1. adsorbate-free Rh (111) facet, surface Rh atom (bonded to 9 Rh, and to C and W of the adsorbate; level with the adsorbate-free surface's top heavy atom; one of 3 alike) beside the adsorbed product of the step W(CO)5* → W(CO)4* + CO* (earlier: W(CO)6 dissociates at its bond to CO), adsorbed at an areal density of 1.01/nm²: RPBE ΔSCF on r²SCAN+rVV10 geometries (remark: its lab check passed, but had no case like this; the product may have lower forms) binding energy of the Rh 3d5/2 photoemission line (zero at the Fermi level, calibrated using one measured line) 307.19 eV, binding energy offset of the rhodium 3d5/2 photoemission peak from the substrate's own peak -0.03 eV